Simulation summary

Compound	Space group	System	Method	Remark	Work function [eV]
VMo$_{4}$GeSi$_{2}$	I4/mcm, no. 140	(101) surface plane, 6.5 Å film	HSE06 hybrid DFT	-	4.29
Ag$_{8}$Zn$_{2}$Ga	C2/m, no. 12	(110) surface plane, 7.8 Å film	DFT (PBEsol)	-	4.30
IrGeSe	-	slab cut parallel to the (001) plane, about 14 Å thick (on the ordered crystal's own axes), with Te for the outermost Se	r2SCAN meta-GGA	-	4.64
NbNi$_{4}$	Imma, no. 74	(100) surface plane, 7.6 Å film	r²SCAN+rVV10	-	4.81
Ni$_{3}$Ge$_{4}$	C2/m, no. 12	(001) surface plane, 14.0 Å film	r2SCAN meta-GGA	-	4.52
Ta4W3Mo4	C2/m	(100) surface, 14.3 Å film	HSE06 hybrid DFT	-	3.83
FeIr2	C2/m	(001) surface, 12.1 Å film	r2SCAN meta-GGA	not the ground state	5.18
WMoGe$_{2}$	-	slab cut parallel to the (11$\bar{2}$0) plane, about 10 Å thick, with C for the outermost Ge	HSE06 hybrid DFT	-	3.88
Sr$_{5}$Ca	Pmmn, no. 59	(010) surface plane, 12.5 Å film	r2SCAN meta-GGA	-	2.52
Ag$_{4}$Si	P$\bar{4}$2$_{1}$c, no. 114	(110) surface plane, 7.7 Å film	HSE06 hybrid DFT	-	4.33
Ti2TaSi6	C222	(001) surface, 6.5 Å film	r²SCAN+SOC	-	3.92
Sc$_{2}$InS	R3m, no. 160	(11$\bar{2}$0) surface plane, 7.0 Å film	HSE06 hybrid DFT	-	2.91
Hf$_{2}$SeTe$_{3}$	Pm, no. 6	2D form, 1 layer	vdW-DF3-opt2	-	4.96
MgSc$_{4}$Ag	P4/mmm, no. 123	(101) surface plane, 12.6 Å film	r2SCAN meta-GGA	-	3.16
MnPt$_{2}$Cu$_{6}$	C2/m, no. 12	(001) surface plane, 11.1 Å film	HSEsol	not the ground state	4.90
SnAsSe$_{3}$	R3m, no. 160	2D form, 2 layers	r2SCAN meta-GGA	-	5.12
FePd$_{2}$O$_{6}$	-	nickel incorporated on the palladium sublattice (Ni$_\text{Pd}$) in a sheet, 1 in 8	r²SCAN+rVV10	doubtful: the cells may be in different spin or electronic states, so their differences needn't come from the stated change	7.18
La5Cu4Zn	P4/mmm	(110) surface, 7.6 Å film	r2SCAN meta-GGA	-	2.92
Ti$_{4}$TaRu$_{5}$	P4/mmm, no. 123	(101) surface plane, 12.0 Å film	HISS	-	3.67
Sc$_{4}$Ru$_{3}$Co	I4/mmm, no. 139	(100) surface plane, 4.4 Å film	r²SCAN+rVV10	-	3.69
LaPdBi$_{2}$	P4/nmm, no. 129	(101) surface plane, 8.4 Å film	SCAN+rVV10	-	4.29
Zr$_{2}$Ta$_{2}$Rh	I4/mmm, no. 139	(110) surface plane, 9.4 Å film	BLYP	-	3.77
Sc2Cr2CSi2	C2/m	(100) surface, 8.5 Å film	r2SCAN meta-GGA	doubtful	3.62
Mo4AlS8	I-4m2	(001) surface, 9.7 Å film	DFT-LDA	doubtful	5.18
Zr$_{4}$CuGa	P4/mcc, no. 124	(101) surface plane, 8.1 Å film	EV93	-	3.06
MoPd$_{2}$Au$_{2}$	P$\bar{3}$m1, no. 164	(10$\bar{1}$0) surface plane, 7.2 Å film	DFT (PBEsol)	-	4.98
CaNbO$_{3}$	Pnma, no. 62	(100) surface plane, 5.6 Å film	HSE06 hybrid DFT	-	2.79
BaAu2Sn	R-3m	(11-20) surface, 11.9 Å film	r²SCAN+SOC	-	3.80
Mn2ZnGa	Fm-3m	(110) surface, 4.1 Å film	DFT (PBEsol)	doubtful: this method may have relaxed the cell to another structure than the given one	4.66
Ni2AuZn	Pmmn	(100) surface, 10.6 Å film	DFT-LDA	doubtful	5.05
YZrGe	P4/nmm, no. 129	(100) surface plane, 16.5 Å film	r2SCAN meta-GGA	-	3.55
TaRuRhGa	I$\bar{4}$m2, no. 119	(100) surface plane, 4.1 Å film	TM	-	4.53